DFT results

* trigonal GaCu2Y3 (P-3m1): r²SCAN shear modulus 36.0 GPa, Young's modulus 92.8 GPa, Poisson ratio 0.29, density 5.95 g/cm³, hydrostatic bulk modulus 73.4 GPa, universal anisotropy index 0.15
* tetragonal Cu4Pd5W (P4/mmm): r²SCAN shear modulus 65.6 GPa, Young's modulus 176 GPa, Poisson ratio 0.35, density 11.8 g/cm³, hydrostatic bulk modulus 189 GPa, universal anisotropy index 2.4
* trigonal Sn2Ir2Mg (P-3m1): r²SCAN shear modulus 59.6 GPa, Young's modulus 157 GPa, Poisson ratio 0.31, density 11.4 g/cm³, hydrostatic bulk modulus 139 GPa, universal anisotropy index 0.21
* tetragonal Cu2AgSiSe4 (I-42m): r²SCAN shear modulus 18.2 GPa, Young's modulus 50.1 GPa, Poisson ratio 0.38, density 5.49 g/cm³, hydrostatic bulk modulus 67.4 GPa, universal anisotropy index 1.4